Calculated properties

| Compound | Space group | Case | Method | Remark | Result | experimental value |
|---|---|---|---|---|---|---|
| Mg5ZnO6 | P31m | at 10 GPa | DFT-PBE | - | theoretical energy band gap 2.54 eV | - |
| Pt3SSe2Te3 | - | two-dimensional crystal | DFT-PBEsol | doubtful: it includes the strain energy of another functional's geometry | heat of formation -0.33 eV atom⁻¹ | - |
| GeCPb6 | Cm, monoclinic | - | DFT-r2SCAN | - | mean radius of the first coordination shell around the lead site 3.053 Å | - |
| WRe3S4Te4 | R3m, rhombohedral | - | PET-MAD-S 1.6 (machine-learned potential) | - | elastic stiffness constant C44 30.66 GPa; VRH Poisson's ratio 0.294; polycrystalline longitudinal sound velocity 3.688 km s⁻¹; transverse elastic wave velocity in the polycrystal 1.991 km s⁻¹; Θ_D (elastic) 237.8 K | - |
| TaMoC2 | P4/mmm, tetragonal | - | DFT-r2SCAN | - | electronic density of states near the Fermi level (within about 0.2 eV) 0.446 states/eV per atom; ⟨v_F⟩ 7.151 10⁵ m/s; Hill shear modulus 195.5 GPa; aggregate Young's modulus Y (VRH) 492.3 GPa; elastic stiffness constant C11 591.1 GPa; elastic stiffness constant C12 263.0 GPa | - |
| InGaN2 | Pmn2_1, orthorhombic | (001) biaxial strain, ε = +1% | DFT-PBE | doubtful: the gap is so narrow that the bands may be inverted | m_h* (harmonic average over directions) 0.128 m_0 | - |
| NbW2Mo | Cmm2, orthorhombic | (010) in-plane biaxial strain of -3%, no out-of-plane cell relaxation | PET-MAD-S 1.6 (machine-learned potential) | - | strain energy E_s 42.13 meV/atom; average in-plane normal stress (+ tensile, − compressive) -14.58 GPa | - |
| Al4Se3S | P3m1 | - | DFT (LDA) | - | m_h* (harmonic average over directions) 0.404 m_0; Hill shear modulus 19.13 GPa; aggregate Young's modulus Y (VRH) 48.23 GPa; elastic stiffness constant C11 100.2 GPa; elastic stiffness constant C12 27.15 GPa | - |
| InGa3P4 | Cm | +1.2% biaxial strain in the (100) plane | DFT-PBE | doubtful: the cell isn't fully relaxed | volume per atom 22.8 Å3/atom | - |
| MnNiP | P-62m, hexagonal | (10-10) biaxial strain, ε = +0.8% | DFT-PBEsol | - | volume per atom 11.0 Å3/atom | - |
| SiSn | P3m1, trigonal | (0001) biaxial strain, ε = -1.5% | DFT-PBEsol | doubtful: the gap is so narrow that the bands may be inverted | m_e* 0.17 m_0 | - |
| TaNbBi2O10 | Pm, monoclinic | - | DFT-PBEsol | - | heat of formation -1.68 eV atom⁻¹ | - |
| Cd3ZnSe2Te2 | Cm | -3% uniaxial strain along [001] | GLLB-SC | - | theoretical minimum vertical band gap 1.252 eV | - |
| ScCuSTe | Pmm2 | -2% uniaxial strain along [001] | PET-OMat-S (machine-learned potential) | - | volume per atom 21.9 Å3/atom | - |
| wurtzite SiGe | P6_3mc, hexagonal | - | DFT-r2SCAN | doubtful: it includes the strain energy of another functional's geometry | relative total energy (Cc phase taken as zero) 22.60 meV/atom | - |
| Hg2SSe | P3m1 | -1.2% biaxial strain in the (0001) plane | B3PW91 | - | theoretical minimum vertical band gap 0.413 eV | - |
| Zr2Ni | I4/mcm | at 6 GPa | DFT-PBEsol | without LO-TO splitting | ω_max(Γ) 251 cm-1 | - |
| PbGeSSe | Pm, monoclinic | (001) biaxial strain, ε = -1.2% | rev-vdW-DF2 | - | first-shell Se bond distance (max.) 3.262 Å; ε_zz (z normal to the (001) plane) 0.557 % | - |
| purple plague (AuAl2) | Fm-3m, cubic | uniaxially strained by -0.5% along [111] | optB88-vdW | - | theoretical energy band gap 0.00 eV | unstrained AuAl2 (Fm-3m): band gap 0 eV (a metal, no gap) |
| Ba3TaTi2O9 | P4/mmm, tetragonal | under an applied pressure of 6 GPa | DFT-r2SCAN | - | unit-cell parameter a 3.995 Å; unit-cell parameter c 12.01 Å; calculated density 7.214 g/cm³; mean NN distance 2.137 Å; minimum first-shell distance around Ta 1.982 Å; first-shell Ta bond distance (max.) 1.997 Å | - |
| RbSrLaWO6 | F-43m | - | MACE-MPA-0 (machine-learned potential) | - | volume per atom 16.2 Å3/atom | - |
| Eu3GaO | Pm-3m, cubic | uniaxially strained by +3% along [111] | DFT-PBE | - | magnetic moment per atom 4.23 Bohr magnetons per atom | - |
| CaSrSn2O6 | P4/mmm | at 6 GPa | AM05 | - | m_e* 0.20 m_0 | - |
| CdZn4Te5 | R3m, rhombohedral | - | DFT-PBEsol | - | m_h* (harmonic average over directions) 0.222 m_0 | - |